Simulation summary

Calculations on P substituting for C (site 1 of 2) in Ti2CN (P-1) (1 in 6) with MS-PBEl yield a density of states N(E) averaged over approximately E_F ± 0.4 eV of 0.332 states/eV per atom.
Calculations on the barium gold selenide Ba2AuSe (Cmcm, No. 63) with HSE06 yield a density of states N(E) averaged over approximately E_F ± 0.4 eV of 0.521 states/eV per atom.
Calculations on IrRh2Al8 intermetallic (P1, No. 1) with mBEEF yield a density of states N(E) averaged over approximately E_F ± 0.4 eV of 0.323 states/eV per atom.
With HSE06, we obtain for a neutral missing vanadium atom (Va_V) (site 4 of 4) in vanadium gallium carbide V8GaC4 (P-1, No. 2) (26-atom simulation cell) a density of states N(E) averaged over approximately E_F ± 0.4 eV of 0.426 states/eV per atom.
Calculations on Au replacing Ag (Au_Ag) in AgCu2 intermetallic (Fd-3m, No. 227) (on 1 of 8 sublattice sites) with r2SCAN+SOC yield a density of states N(E) averaged over approximately E_F ± 0.4 eV of 0.299 states/eV per atom.
Calculations on a neutral native Ir interstitial (Ir_i) in iridium rhodium silicide Ir3RhSi4 (Pm, No. 6) (32-atom simulation cell) with LDA (remark: doubtful: a label or description may not fit the structure that was computed) yield a density of states N(E) averaged over approximately E_F ± 0.4 eV of 0.347 states/eV per atom.
Calculations on Ni5GeSi (P4/mmm, No. 123) with MS-PBEl yield a density of states N(E) averaged over approximately E_F ± 0.4 eV of 0.480 states/eV per atom.
With PBEsol, we obtain for Pb replacing Al (Pb_Al) in PdAl2 intermetallic (Fm-3m, No. 225) (6.25% Pb substitution) a density of states N(E) averaged over approximately E_F ± 0.4 eV of 0.387 states/eV per atom.
With HSE06, we obtain for a neutral O interstitial defect (O_i) in Sr2Au2Al intermetallic (Fdd2, No. 43) (30-atom simulation cell) a density of states N(E) averaged over approximately E_F ± 0.4 eV of 0.425 states/eV per atom.
Calculations on a neutral missing Pt atom (v_Pt) (next to 6 Se) in Nb2Pt3S8Se2 (P-3m1, No. 164) (45-atom simulation cell) with r2SCAN+D3(BJ) (remark: doubtful: the cells may differ in a second way, such as a distortion that only some of them made, so their differences needn't come from the stated change) yield a density of states N(E) averaged over approximately E_F ± 0.4 eV of 0.294 states/eV per atom.
Calculations on a neutral missing Ag atom (v_Ag) in Co2AuAgSn4 intermetallic (P2/m, No. 10) (32-atom simulation cell) with r2SCAN yield a density of states N(E) averaged over approximately E_F ± 0.4 eV of 0.627 states/eV per atom.
Calculations on Pd replacing Pt (Pd_Pt) (10-fold site) in molybdenum platinum silicide MoPt2Si3 (Pmc21, No. 26) (on 1 of 8 sublattice sites) with HSE06 yield a density of states N(E) averaged over approximately E_F ± 0.4 eV of 0.159 states/eV per atom.
With HSE06, we obtain for Hf replacing Sc (Hf_Sc) in ScCu3Ga2 intermetallic (P63/mmc, No. 194) (on 1 of 6 sublattice sites) a density of states N(E) averaged over approximately E_F ± 0.4 eV of 0.284 states/eV per atom.
With optB88-vdW, we obtain for a neutral native Ca interstitial (Ca_i) in Ca3Mg4La intermetallic (P4/mmm, No. 123) (32-atom simulation cell) a density of states N(E) averaged over approximately E_F ± 0.4 eV of 0.829 states/eV per atom.
With PBEsol+SOC, we obtain for Fe replacing Al (Fe_Al) in L12 Ni3Al (25% Fe substitution) a density of states N(E) averaged over approximately E_F ± 0.4 eV of 0.895 states/eV per atom, a total magnetization of the cell of 7.005 μ_B, a highest spin moment of any atom of 2.870 μ_B and a magnitude of the largest atomic orbital magnetic moment of 0.048 μ_B.
Calculations on the zirconium titanium vanadium nitride Zr2Ti2VN5 (I4mm, No. 107) with PBEsol yield a density of states N(E) averaged over approximately E_F ± 0.4 eV of 0.515 states/eV per atom.